{"compound": "Sc2Ba3O5F2", "space_group": "I4/mmm", "method": "DFT (r2SCAN)", "n-type DOS effective mass [mₑ]": 0.74, "Nc at 300 K [cm^-3]": 1.6e+19, "energy separation to the next conduction band [eV]": 0.02, "mh [mₑ]": 2.0, "density of states effective mass of holes [mₑ]": 4.1, "effective density of states for holes at T = 300 K [cm^-3]": 2.1e+20}
{"compound": "Rb2MnI4 (rubidium manganese iodide)", "space_group": "P21/m", "method": "r²SCAN+U+rVV10", "n-type DOS effective mass [mₑ]": 11, "Nc at 300 K [cm^-3]": 8.7e+20, "spacing of the two lowest conduction bands in the spin channel of the CBM [eV]": 0.01, "mh [mₑ]": 1.6, "density of states effective mass of holes [mₑ]": 2.9, "effective density of states for holes at T = 300 K [cm^-3]": 1.2e+20}
{"compound": "CsBaYCl6 (cesium barium yttrium chloride)", "space_group": "P-31c", "method": "r²SCAN+rVV10", "n-type DOS effective mass [mₑ]": 11, "Nc at 300 K [cm^-3]": 9.1e+20, "energy separation to the next conduction band [eV]": 0.00, "mh [mₑ]": 14, "density of states effective mass of holes [mₑ]": 22, "effective density of states for holes at T = 300 K [cm^-3]": 2.6e+21}
{"compound": "KSrCuF6", "space_group": "P312", "method": "DFT (r2SCAN)", "n-type DOS effective mass [mₑ]": 49, "Nc at 300 K [cm^-3]": 8.6e+21, "spacing of the two lowest conduction bands in the spin channel of the CBM [eV]": 0.00, "density of states effective mass of holes [mₑ]": 40, "effective density of states for holes at T = 300 K [cm^-3]": 6.4e+21, "ΔE to next VB (same spin) [eV]": 0.00}
{"compound": "CsCuSe4", "space_group": "P212121", "method": "r²SCAN+rVV10", "n-type DOS effective mass [mₑ]": 5.6, "Nc at 300 K [cm^-3]": 3.3e+20, "energy separation to the next conduction band [eV]": 0.00, "mh [mₑ]": 4.8, "density of states effective mass of holes [mₑ]": 8.1, "effective density of states for holes at T = 300 K [cm^-3]": 5.7e+20}
{"compound": "C6H8AgN3O2", "space_group": "P21", "method": "r²SCAN+rVV10", "n-type DOS effective mass [mₑ]": 4.5, "Nc at 300 K [cm^-3]": 2.4e+20, "energy separation to the next conduction band [eV]": 0.38, "mh [mₑ]": 3.6, "density of states effective mass of holes [mₑ]": 6.0, "effective density of states for holes at T = 300 K [cm^-3]": 3.7e+20}
{"compound": "LiSr2TcH6 (lithium strontium technetium hydride)", "space_group": "P-3m1", "method": "DFT (r2SCAN)", "n-type DOS effective mass [mₑ]": 4.1, "Nc at 300 K [cm^-3]": 2.1e+20, "energy separation to the next conduction band [eV]": 0.00, "mh [mₑ]": 10, "density of states effective mass of holes [mₑ]": 17, "effective density of states for holes at T = 300 K [cm^-3]": 1.7e+21}
{"compound": "AcFeIO6", "space_group": "P312", "method": "DFT (r2SCAN)", "n-type DOS effective mass [mₑ]": 3.5, "Nc at 300 K [cm^-3]": 1.7e+20, "spacing of the two lowest conduction bands in the spin channel of the CBM [eV]": 0.26, "mh [mₑ]": 7.7, "density of states effective mass of holes [mₑ]": 10, "effective density of states for holes at T = 300 K [cm^-3]": 8.5e+20}
{"compound": "CuLaTeS", "space_group": "P21/c", "method": "DFT (r2SCAN)", "n-type DOS effective mass [mₑ]": 0.63, "Nc at 300 K [cm^-3]": 1.3e+19, "energy separation to the next conduction band [eV]": 0.92, "mh [mₑ]": 0.64, "density of states effective mass of holes [mₑ]": 0.83, "effective density of states for holes at T = 300 K [cm^-3]": 1.9e+19}
{"compound": "Cs2CuI8 (cesium copper iodide)", "space_group": "P-1", "method": "r²SCAN+rVV10", "n-type DOS effective mass [mₑ]": 4.3, "Nc at 300 K [cm^-3]": 2.2e+20, "spacing of the two lowest conduction bands in the spin channel of the CBM [eV]": 0.88, "mh [mₑ]": 1.1, "density of states effective mass of holes [mₑ]": 3.9, "effective density of states for holes at T = 300 K [cm^-3]": 1.9e+20}
{"compound": "Ba3UZr2O9 (barium uranium zirconium oxide)", "space_group": "P-3m1", "method": "r²SCAN+U", "n-type DOS effective mass [mₑ]": 0.90, "Nc at 300 K [cm^-3]": 2.1e+19, "spacing of the two lowest conduction bands in the spin channel of the CBM [eV]": 0.00, "separation between the spin-up and spin-down conduction band minima [eV]": 0.11, "mh [mₑ]": 4.5, "density of states effective mass of holes [mₑ]": 3.1}
{"compound": "Sr2PdO4", "space_group": "Pbam", "method": "DFT (r2SCAN)", "n-type DOS effective mass [mₑ]": 6.5, "Nc at 300 K [cm^-3]": 4.2e+20, "energy separation to the next conduction band [eV]": 0.00, "mh [mₑ]": 2.1, "density of states effective mass of holes [mₑ]": 2.2, "effective density of states for holes at T = 300 K [cm^-3]": 8.1e+19}